Calculated properties

DFT (LDA) predicts that perovskite-phase CaTiO3 with Na occupying 2 of the Ca sites and Ta occupying 2 of the Ti sites in 8 formula units (SG P1, 1 SQS cell, unstressed, pc axes a ≤ b ≤ c) (remark: not checked against measurements) has a lattice constant a of 3.785 Å, a lattice constant b of 3.788 Å, a lattice constant c of 3.799 Å and a volume per formula unit of 54.46 Å³.
r²SCAN on r²SCAN+rVV10 geometries predicts that a surface Ti atom (bonded to 5 O, and to N of the adsorbate; 1.5 Å below the adsorbate-free surface's top heavy atom) beside intact adsorbed SiMe2(NMe2)2 on hydroxylated anatase TiO2(001), with 4.7 terminal OH per nm² (coverage 0.78 per nm²) (remark: the real surface's full reconstruction is left out; at best metastable, as a reacted form is lower) has a Bader charge of Ti (ground state) of 2.31 e.
binary-encounter-Bethe (BEB) theory on G0W0 levels//ωB97X-D3(BJ) predicts that gaseous TaF5(C2H4) (name: (ethylene)pentafluorotantalum) (remark: not checked against measurements) has an electron-impact ionization rate coefficient (Maxwellian electrons, kT = 2 eV) of 6.3e-17 m³/s, an electron-impact ionization rate coefficient (Maxwellian electrons, kT = 3 eV) of 9.1e-16 m³/s, an electron-impact ionization rate coefficient (Maxwellian electrons, kT = 5 eV) of 9.3e-15 m³/s and an electron-impact ionization rate coefficient (Maxwellian electrons, kT = 10 eV) of 6.8e-14 m³/s.
r²SCAN+rVV10 predicts that the reaction O-In(acac)2* + H2O → O-In(OH)(acac)* + Hacac (co-reactant's ligand exchange; following O-H* + In(acac)3 → O-In(acac)2* + Hacac; the grafted In is bonded to one O and one OH of the surface) on α-cristobalite SiO2(101) with 4.9 single silanols per nm² (1.63 nm² cell) (remark: not checked against measurements) has an adsorption energy before reaction (negative if bound) of -0.95 eV, a reaction energy (from the separated reactants to the separated products) of 1.50 eV, a reaction energy (from the separated reactants to the separated products, at the best site found) of 0.93 eV, a reaction energy (from the separated reactants to the adsorbed products, before desorption) of 0.08 eV and a desorption energy of the gaseous product of 1.42 eV.
transition-state theory on r²SCAN+rVV10 gives the reaction Si-N + CH3OH → Si-OCH3 + H-N of one molecule with one Si-N bond in amorphous SiBCN (hydrogen content 8 at.%, cell composition Si28B24N54C8H10) (at one 1.77 Å bond picked for a low transition state, with the attacked Si bonded to 3 N and 1 C, and the leaving N to 1 H, 1 B and 1 Si at angles of 108° and 146° to the bond) (remark: not checked against measurements; the glass is a bond-switching model; other bonds change too; this glass's gap and easiest reactions may be those of defects; may be several orders of magnitude too high; no tunnelling or back reaction) a log10 of the rate constant in s⁻¹ (once the molecule is beside the bond, 25 °C) of 10.6 and a log10 of the rate per bond in s⁻¹ (in equilibrium with the gas at 1 bar, 25 °C) of 5.6.
r²SCAN+rVV10 gives Li+Ta co-substituted rocksalt GaN (cation-site fractions: 16.7% Li, 16.7% Ta) (fully relaxed, single Ga32Li8Ta8N48 SQS) an effective coordination number of Ga of 5.5, a mean bond length of Ga of 2.094 Å, an effective coordination number of Ta of 5.5, a mean bond length of Ta of 2.070 Å, an effective coordination number of Li of 5.8 and a mean bond length of Li of 2.205 Å.
rev-vdW-DF2 predicts that an ordered monolayer of the alcohol C10H5F17O (R-OH → RO* + ½ H2, R = 1H,1H,2H,2H-perfluorodecyl) on unfunctionalized RuAl(110) (Γ = 3.19 molecules nm⁻², 2/cell) (remark: r2SCAN+rVV10's magnetism here may be an artefact) has a number of gauche bonds in the tails of 0 per cell, a mean number of bonds to the surface of 3 per molecule, a mean bond length from the molecule's O to the surface's Al of 1.97 Å and a mean bond length from the molecule's O to the surface's Ru of 2.34 Å.
hybrid DFT (HSE06) gives the C-Fe pair (C_O–Fe_Ga) in monoclinic Ga2O3 (charge +1, spin 2, on the Ga site with 6 O at a mean 2.00 Å and the O site with 3 Ga at a mean 1.87 Å, about Cs symmetry, nucleus: Ga with 6 O at 1.93 to 2.08 Å, 3.08 Å from the atom with the most spin, mean of 2 alike) (remark: may be spin-contaminated; the isotropic part lacks core polarization) an isotropic ⁶⁹Ga hyperfine coupling a of 5.31 MHz and an axial ⁶⁹Ga hyperfine coupling b (A∥ = a + 2b) of 0.83 MHz.